r2SCAN predicts that B1 ZrN (-1.5% uniaxial deformation along [111]) has a ρ$_{0λ}$ within the basal plane of 6.694 10⁻¹⁶ Ω m², a product of resistivity and electron mean free path along the c direction of 6.879 10⁻¹⁶ Ω m², a strain energy per atom of 2.959 meV/atom and a uniaxial stress σ (positive in tension) of -5.122 GPa.

r2SCAN+SOC predicts that VMo3Cu4Al4 (space group I4mm) (at 16 GPa) has a calculated band gap of 0.0 eV.